1. Al2MoO6 (space group P42/mnm), Al_i, at the allowed chemical potentials that minimize its formation energy: r2SCAN with HSE06 band edges (remark: further charges may be stable) energy of formation for net charge +3 with the electron chemical potential at the VBM -4.48 eV, energy of formation for net charge +2 with the electron chemical potential at the VBM -3.00 eV
2. ordered KMgAs0.5P0.5 (space group P4mm), V_K, 1a (0, 0, 0), allowed μi giving the lowest defect ΔHf: r2SCAN+rVV10 with HSE06 band edges energy of formation for net charge 0 with the electron chemical potential at the VBM 1.30 eV, energy of formation for net charge -1 with the electron chemical potential at the VBM 1.45 eV
3. CuGeAsS (space group R3m), V_Cu, at the allowed chemical potentials that minimize its formation energy: r2SCAN with HSE06 band edges energy of formation for net charge 0 with the electron chemical potential at the VBM 0.69 eV, energy of formation for net charge -1 with the electron chemical potential at the VBM 0.77 eV
4. BaGe2O5 (space group Cmce), V_Ba, at the allowed chemical potentials that minimize its formation energy: r2SCAN with HSE06 band edges energy of formation for net charge +1 with the electron chemical potential at the VBM 3.57 eV, energy of formation for net charge -1 with the electron chemical potential at the VBM 4.58 eV, energy of formation for net charge -2 with the electron chemical potential at the VBM 6.05 eV
5. LaCuS2 (space group P21/c), V_La, at the allowed chemical potentials that minimize its formation energy: r2SCAN with HSE06 band edges (remark: further charges may be stable) energy of formation for net charge +3 with the electron chemical potential at the VBM 3.11 eV, energy of formation for net charge +1 with the electron chemical potential at the VBM 2.73 eV, energy of formation for net charge -1 with the electron chemical potential at the VBM 3.08 eV, energy of formation for net charge -2 with the electron chemical potential at the VBM 3.65 eV, energy of formation for net charge -3 with the electron chemical potential at the VBM 4.26 eV
6. Li5ReO6 (space group C2/m), S on O's site, site 4i at 0.27 0 0.73, in the growth that favours it most: r2SCAN with HSE06 band edges (remark: further charges may be stable) energy of formation for net charge -2 with the electron chemical potential at the VBM 9.92 eV
7. ordered Rb0.5Na0.5ZnP (space group P-3m1), V_Rb, at the allowed chemical potentials that minimize its formation energy: r2SCAN with HSE06 band edges energy of formation for net charge 0 with the electron chemical potential at the VBM 0.90 eV, energy of formation for net charge -1 with the electron chemical potential at the VBM 0.95 eV
8. RbI3 (space group Pnma), V_I, equilibrated with the material's decomposition phases, lattice site 4c (0.34, 0.25, 0.35): r2SCAN+rVV10 with HSE06 band edges (remark: From another starting structure this defect rearranged the whole cell, so a lower form exists, its energies are upper limits, and its levels may be wrong) energy of formation for net charge +1 with the electron chemical potential at the VBM -0.13 eV, energy of formation for net charge 0 with the electron chemical potential at the VBM 0.86 eV, energy of formation for net charge -1 with the electron chemical potential at the VBM 2.13 eV
9. RhF3 (space group R-3c), Er on Rh's site, in the growth that favours it most: r2SCAN with HSE06 band edges energy of formation for net charge 0 with the electron chemical potential at the VBM 0.98 eV
10. B-type Sc2O3 (space group C2/m), C_O, 2a (0, 0, 0), allowed μi giving the lowest defect ΔHf: r2SCAN with HSE06 band edges (remark: further charges may be stable) energy of formation for net charge -2 with the electron chemical potential at the VBM 9.18 eV
11. SrGeTeO6 (space group P312), Li_Sr, at the allowed chemical potentials that minimize its formation energy: r2SCAN with HSE06 band edges (remark: further charges may be stable) energy of formation for net charge +1 with the electron chemical potential at the VBM 2.42 eV, energy of formation for net charge 0 with the electron chemical potential at the VBM 2.70 eV, energy of formation for net charge -1 with the electron chemical potential at the VBM 4.24 eV
12. Zn3Se2S (space group Cc), S_Se, 4a (0.38, 0.25, 0.63), allowed μi giving the lowest defect ΔHf: r2SCAN with HSE06 band edges energy of formation for net charge 0 with the electron chemical potential at the VBM 0.06 eV
13. β-BeO, Be_i, at the allowed chemical potentials that minimize its formation energy: r2SCAN with HSE06 band edges (remark: further charges may be stable) energy of formation for net charge +2 with the electron chemical potential at the VBM -5.64 eV, energy of formation for net charge +1 with the electron chemical potential at the VBM 1.09 eV, energy of formation for net charge 0 with the electron chemical potential at the VBM 8.01 eV, energy of formation for net charge -1 with the electron chemical potential at the VBM 15.88 eV, energy of formation for net charge -2 with the electron chemical potential at the VBM 23.69 eV, energy of formation for net charge -3 with the electron chemical potential at the VBM 31.81 eV
14. MgCd7Te8 (space group F-43m), interstitial H, in the growth that favours it most: r2SCAN+rVV10 with HSE06 band edges energy of formation for net charge +1 with the electron chemical potential at the VBM 1.11 eV, energy of formation for net charge 0 with the electron chemical potential at the VBM 2.64 eV, energy of formation for net charge -1 with the electron chemical potential at the VBM 3.24 eV
15. Aurivillius-phase CaBi2Ta2O9 (space group Cmc21), La_Ca, at the allowed chemical potentials that minimize its formation energy: r2SCAN with HSE06 band edges (remark: further charges may be stable) energy of formation for net charge +1 with the electron chemical potential at the VBM -2.74 eV
16. BiSe2 (space group C2/m), I on Se's site, site 4i at 0.31 0 0.38, in the growth that favours it most: r2SCAN+rVV10 with HSE06 band edges energy of formation for net charge +1 with the electron chemical potential at the VBM 0.66 eV, energy of formation for net charge 0 with the electron chemical potential at the VBM 1.45 eV, energy of formation for net charge -1 with the electron chemical potential at the VBM 2.50 eV